Computed values

aqueous conversion of [Ti(C2H7O7P2)(OH)(H2O)3]²⁺ (octahedral, singlet, ligand bound by 2 phosphoryl O, protonated at alcohol O and phosphoryl O ×3) to [Ti(C2H8O7P2)(OH)2(H2O)3]²⁺ (octahedral, singlet, ligand bound by 1 phosphoryl O, protonated at alcohol O and phosphoryl O ×4), balanced by liquid water; ligand, in any protonation state: 1-hydroxyethane-1,1-diphosphonate / r2SCAN-D4/SMD//B3LYP-D4 with no outer waters (remark: not checked against measurements) / standard Gibbs energy change (ΔG°, 25 °C): 20.4 kJ mol⁻¹
the aqueous conversion of [Mg(SO4)(H2O)5] (octahedral, singlet, ligand bound by 1 sulfuryl O) to [Mg(SO4)(H2O)4] (octahedral, singlet, ligand bound by 2 sulfuryl O), balanced by liquid water; ligand, in any protonation state: sulfate / LC-ωPBE-D3(BJ)/SMD//B3LYP-D4 with no outer waters (remark: not checked against measurements) / standard Gibbs energy change (ΔG°, 25 °C): 6.4 kJ mol⁻¹
the aqueous conversion of [Ni(C6H5O7)(OH)(H2O)2]²⁻ (octahedral, triplet, ligand bound by 1 alcohol OH and 2 carboxyl O, protonated at coordinated alcohol O) to [Ni(C6H5O7)(OH)(H2O)]²⁻ (square pyramidal, triplet, ligand bound by 1 alcohol OH and 2 carboxyl O, protonated at coordinated alcohol O), balanced by liquid water; ligand, in any protonation state: citrate / ωB97M-V/SMD//B3LYP-D4 with no outer waters (remark: not checked against measurements) / standard Gibbs energy change (ΔG°, 25 °C): 12.1 kJ mol⁻¹
aqueous conversion of [Fe(C2H4NO2)(H2O)4]²⁺ (octahedral, sextet, ligand bound by 1 O on N and 1 carbonyl O, protonated at amide N) to [Fe(C2H4NO2)(H2O)5]²⁺ (pentagonal bipyramidal, sextet, ligand bound by 1 O on N and 1 carbonyl O, protonated at amide N), balanced by liquid water; ligand, in any protonation state: acetohydroxamate / LC-ωPBE-D3(BJ)/SMD//B3LYP-D4 with no outer waters (remark: not checked against measurements) / standard Gibbs energy change (ΔG°, 25 °C): 31.1 kJ mol⁻¹
aqueous conversion of [Ni(NH3)5(H2O)]²⁺ (octahedral, triplet) to [Ni(NH3)5]²⁺ (square pyramidal, triplet), stoichiometry completed with H₂O(l) / PBE0-D3(BJ)/SMD//B3LYP-D4 with no outer waters (remark: not checked against measurements) / standard Gibbs energy change (ΔG°, 25 °C): 9.1 kJ mol⁻¹
aqueous conversion of [WO2(C3H3O4)(OH)(H2O)] (distorted octahedral, singlet, ligand bound by 2 carboxyl O, protonated at carboxyl O) to [WO(C3H3O4)(OH)3(H2O)] (octahedral, singlet, ligand bound by 1 carboxyl O, protonated at carboxyl O), balanced by liquid water; ligand, in any protonation state: malonate / r2SCAN-D4/SMD//B3LYP-D4 with no outer waters (remark: not checked against measurements) / standard Gibbs energy change (ΔG°, 25 °C): 2.7 kJ mol⁻¹
aqueous conversion of [B(HPO4)(OH)2]⁻ (trigonal planar, singlet, ligand bound by 1 phosphoryl O, protonated at phosphoryl O) to [B(HPO4)(OH)2(H2O)]⁻ (tetrahedral, singlet, ligand bound by 1 phosphoryl O, protonated at phosphoryl O), balanced by liquid water; ligand, in any protonation state: phosphate / PBE0-D3(BJ)/SMD//B3LYP-D4 with no outer waters (remark: not checked against measurements) / standard Gibbs energy change (ΔG°, 25 °C): 32.6 kJ mol⁻¹
aqueous conversion of [MoO3F(H2O)]⁻ (distorted trigonal bipyramidal, singlet) to [MoO2F(OH)2]⁻ (square pyramidal, singlet), stoichiometry completed with H₂O(l) / ωB97M-V/SMD//B3LYP-D4 with no outer waters (remark: not checked against measurements) / standard Gibbs energy change (ΔG°, 25 °C): 5.9 kJ mol⁻¹
the aqueous conversion of [Cu(HSO4)(H2O)3] (distorted seesaw, singlet, ligand bound by 1 sulfuryl O, protonated at sulfuryl O) to [Cu(HSO4)(H2O)2] (T-shaped, singlet, ligand bound by 1 sulfuryl O, protonated at sulfuryl O), balanced by liquid water; ligand, in any protonation state: sulfate / ωB97M-V/SMD//B3LYP-D4 with no outer waters (remark: not checked against measurements) / standard Gibbs energy change (ΔG°, 25 °C): -1.6 kJ mol⁻¹
the aqueous conversion of [Ce(OH)4(H2O)2] (distorted octahedral, singlet) to [Ce(OH)4(H2O)3] (pentagonal bipyramidal, singlet), balanced by liquid water / ωB97M-V/SMD//B3LYP-D4 with no outer waters (remark: not checked against measurements) / standard Gibbs energy change (ΔG°, 25 °C): 19.3 kJ mol⁻¹
aqueous conversion of [Ni(C7H3NO4)(H2O)3] (octahedral, triplet, ligand bound by 2 carboxyl O and 1 ring N) to [Ni(C7H3NO4)(H2O)4] (octahedral, triplet, ligand bound by 1 carboxyl O and 1 ring N), balanced by liquid water; ligand, in any protonation state: dipicolinate / PBE0-D3(BJ)/SMD//B3LYP-D4 with no outer waters (remark: not checked against measurements) / standard Gibbs energy change (ΔG°, 25 °C): 18.1 kJ mol⁻¹
the aqueous conversion of [Ta(CH4N2O)(OH)5] (octahedral, singlet, ligand bound by 1 carbonyl O) to [TaO(CH4N2O)(OH)3] (trigonal bipyramidal, singlet, ligand bound by 1 carbonyl O), balanced by liquid water; ligand, in any protonation state: urea / ωB97M-V/SMD//B3LYP-D4 with no outer waters (remark: not checked against measurements) / standard Gibbs energy change (ΔG°, 25 °C): 10.4 kJ mol⁻¹
aqueous conversion of [Cu(C2H7NO)(H2O)2]⁺ (T-shaped, singlet, ligand bound by 1 amine N, protonated at alcohol O) to [Cu(C2H7NO)(H2O)]⁺ (T-shaped, singlet, ligand bound by 1 alcohol OH and 1 amine N, protonated at coordinated alcohol O), balanced by liquid water; ligand, in any protonation state: ethanolamine / ωB97M-V/SMD//B3LYP-D4 with no outer waters (remark: not checked against measurements) / standard Gibbs energy change (ΔG°, 25 °C): -11.4 kJ mol⁻¹
the aqueous conversion of [FeCl(OH)(H2O)4] (octahedral, quintet) to [FeCl(OH)(H2O)2] (tetrahedral, quintet), balanced by liquid water / LC-ωPBE-D3(BJ)/SMD//B3LYP-D4 with no outer waters (remark: not checked against measurements) / standard Gibbs energy change (ΔG°, 25 °C): -20.9 kJ mol⁻¹
aqueous conversion of [MoO2(C4H4O6)(OH)(H2O)]⁻ (distorted octahedral, singlet, ligand bound by 1 alcohol O and 1 carboxyl O, protonated at alcohol O and carboxyl O) to [MoO2(C4H4O6)(OH)]⁻ (square pyramidal, singlet, ligand bound by 1 alcohol O and 1 carboxyl O, protonated at alcohol O and carboxyl O), balanced by liquid water; ligand, in any protonation state: L-tartrate / LC-ωPBE-D3(BJ)/SMD//B3LYP-D4 with no outer waters (remark: not checked against measurements) / standard Gibbs energy change (ΔG°, 25 °C): -12.2 kJ mol⁻¹
the aqueous conversion of [In(C2H6O2)(H2O)5]³⁺ (octahedral, singlet, ligand bound by 1 alcohol OH, protonated at alcohol O and coordinated alcohol O) to [In(C2H6O2)(H2O)6]³⁺ (capped trigonal prismatic, singlet, ligand bound by 1 alcohol OH, protonated at alcohol O and coordinated alcohol O), balanced by liquid water; ligand, in any protonation state: ethylene glycol / ωB97M-V/SMD//B3LYP-D4 with no outer waters (remark: not checked against measurements) / standard Gibbs energy change (ΔG°, 25 °C): 10.8 kJ mol⁻¹
aqueous conversion of [VO(C2H3O2)(OH)2(H2O)] (distorted octahedral, singlet, ligand bound by 2 carboxyl O) to [VO2(C2H3O2)(H2O)] (trigonal bipyramidal, singlet, ligand bound by 2 carboxyl O), balanced by liquid water; ligand, in any protonation state: acetate / r2SCAN-D4/SMD//B3LYP-D4 with no outer waters (remark: not checked against measurements) / standard Gibbs energy change (ΔG°, 25 °C): 13.4 kJ mol⁻¹
aqueous conversion of [Zr(O2)(OH)3(H2O)]⁻ (roughly trigonal prismatic, singlet, ligand bound by 2 O) to [Zr(HO2)(OH)4]⁻ (trigonal prismatic, singlet, ligand bound by 1 O and 1 OH, protonated at coordinated O), balanced by liquid water; ligand, in any protonation state: peroxide / LC-ωPBE-D3(BJ)/SMD//B3LYP-D4 with no outer waters (remark: not checked against measurements) / standard Gibbs energy change (ΔG°, 25 °C): 13.0 kJ mol⁻¹
aqueous conversion of [CoCl2(H2O)4] (octahedral, quartet) to [CoCl2(H2O)2] (tetrahedral, quartet), stoichiometry completed with H₂O(l) / ωB97M-V/SMD//B3LYP-D4 with no outer waters (remark: not checked against measurements) / standard Gibbs energy change (ΔG°, 25 °C): 2.2 kJ mol⁻¹
the aqueous conversion of [Hf(NH3)(OH)2(H2O)5]²⁺ (dodecahedral, singlet) to [Hf(NH3)(OH)2(H2O)4]²⁺ (capped trigonal prismatic, singlet), balanced by liquid water / ωB97M-V/SMD//B3LYP-D4 with 12 explicit outer waters and a learned potential's vibrations (remark: not checked against measurements; unsure by about 10 kJ/mol) / standard Gibbs energy change (ΔG°, 25 °C): 19.0 kJ mol⁻¹
aqueous conversion of [GeF(OH)3(H2O)] (trigonal bipyramidal, singlet) to [GeF(OH)3] (tetrahedral, singlet), stoichiometry completed with H₂O(l) / ωB97M-V/SMD//B3LYP-D4 with 12 explicit outer waters and a learned potential's vibrations (remark: not checked against measurements; unsure by about 10 kJ/mol) / standard Gibbs energy change (ΔG°, 25 °C): 16.0 kJ mol⁻¹
the aqueous conversion of [Ga(C6H4O2)(H2O)4]⁺ (octahedral, singlet, ligand bound by 2 phenolic O) to [Ga(C6H5O2)(OH)(H2O)4]⁺ (octahedral, singlet, ligand bound by 1 phenolic O, protonated at phenolic O), balanced by liquid water; ligand, in any protonation state: catecholate / ωB97M-V/SMD//B3LYP-D4 with no outer waters (remark: not checked against measurements) / standard Gibbs energy change (ΔG°, 25 °C): 29.8 kJ mol⁻¹
aqueous conversion of [Zr(C2O4)(OH)2(H2O)3] (pentagonal bipyramidal, singlet, ligand bound by 2 carboxyl O) to [Zr(C2O4)(OH)2(H2O)4] (dodecahedral, singlet, ligand bound by 2 carboxyl O), balanced by liquid water; ligand, in any protonation state: oxalate / r2SCAN-D4/SMD//B3LYP-D4 with no outer waters (remark: not checked against measurements) / standard Gibbs energy change (ΔG°, 25 °C): 19.5 kJ mol⁻¹
aqueous conversion of [Cu(C2HO4)(H2O)5]⁺ (octahedral, doublet, ligand bound by 1 carboxyl O, protonated at carboxyl O) to [Cu(C2HO4)(H2O)4]⁺ (square pyramidal, doublet, ligand bound by 1 carboxyl O, protonated at carboxyl O), balanced by liquid water; ligand, in any protonation state: oxalate / LC-ωPBE-D3(BJ)/SMD//B3LYP-D4 with no outer waters (remark: not checked against measurements) / standard Gibbs energy change (ΔG°, 25 °C): -4.0 kJ mol⁻¹
aqueous conversion of [Cu(C5H7O2)(OH)]⁻ (T-shaped, singlet, ligand bound by 2 carbonyl O) to [Cu(C5H7O2)(OH)]⁻ (linear, singlet, ligand bound by 1 carbonyl O), ligand, in any protonation state: acetylacetonate / LC-ωPBE-D3(BJ)/SMD//B3LYP-D4 with no outer waters (remark: not checked against measurements) / standard Gibbs energy change (ΔG°, 25 °C): 1.7 kJ mol⁻¹
the aqueous conversion of [CeCl(OH)(H2O)6]⁺ (dodecahedral, doublet) to [CeCl(OH)(H2O)5]⁺ (pentagonal bipyramidal, doublet), balanced by liquid water / r2SCAN-D4/SMD//B3LYP-D4 with no outer waters (remark: not checked against measurements; Ce's f orbital was held fixed, which can move it by several kJ/mol) / standard Gibbs energy change (ΔG°, 25 °C): 4.4 kJ mol⁻¹
aqueous conversion of [Ti(C5H7O2)(OH)3(H2O)] (distorted octahedral, singlet, ligand bound by 2 carbonyl O) to [Ti(C5H7O2)(OH)3] (trigonal bipyramidal, singlet, ligand bound by 2 carbonyl O), balanced by liquid water; ligand, in any protonation state: acetylacetonate / ωB97M-V/SMD//B3LYP-D4 with no outer waters (remark: not checked against measurements) / standard Gibbs energy change (ΔG°, 25 °C): 5.8 kJ mol⁻¹
aqueous conversion of [In(C6H5O2)(H2O)5]²⁺ (octahedral, singlet, ligand bound by 1 phenolic O, protonated at phenolic O) to [In(C6H5O2)(H2O)6]²⁺ (pentagonal bipyramidal, singlet, ligand bound by 1 phenolic O, protonated at phenolic O), balanced by liquid water; ligand, in any protonation state: catecholate / ωB97M-V/SMD//B3LYP-D4 with no outer waters (remark: not checked against measurements) / standard Gibbs energy change (ΔG°, 25 °C): 19.5 kJ mol⁻¹
aqueous conversion of [Al(C2H4NO2)2(H2O)2]⁺ (octahedral, singlet, ligand bound by 2 amine N and 2 carboxyl O) to [Al(C2H4NO2)(C2H5NO2)(OH)(H2O)2]⁺ (octahedral, singlet, ligand bound by 1 amine N and 2 carboxyl O, protonated at amine N), balanced by liquid water; ligand, in any protonation state: glycinate / ωB97M-V/SMD//B3LYP-D4 with 12 explicit outer waters and a learned potential's vibrations (remark: not checked against measurements; unsure by about 10 kJ/mol) / standard Gibbs energy change (ΔG°, 25 °C): 11.0 kJ mol⁻¹
aqueous conversion of [TiF(OH)4]⁻ (trigonal bipyramidal, singlet) to [TiOF(OH)2]⁻ (tetrahedral, singlet), stoichiometry completed with H₂O(l) / r2SCAN-D4/SMD//B3LYP-D4 with no outer waters (remark: not checked against measurements) / standard Gibbs energy change (ΔG°, 25 °C): -6.3 kJ mol⁻¹
aqueous conversion of [TiOCl2(H2O)3] (distorted octahedral, singlet) to [TiCl2(OH)2(H2O)2] (octahedral, singlet), stoichiometry completed with H₂O(l) / ωB97M-V/SMD//B3LYP-D4 with no outer waters (remark: not checked against measurements; a structure keeps a stray imaginary mode) / standard Gibbs energy change (ΔG°, 25 °C): -2.1 kJ mol⁻¹
aqueous conversion of [Zn(S2O3)(H2O)5] (octahedral, singlet, ligand bound by 1 S) to [Zn(S2O3)(H2O)4] (trigonal bipyramidal, singlet, ligand bound by 1 S), balanced by liquid water; ligand, in any protonation state: thiosulfate / ωB97M-V/SMD//B3LYP-D4 with no outer waters (remark: not checked against measurements) / standard Gibbs energy change (ΔG°, 25 °C): 0.8 kJ mol⁻¹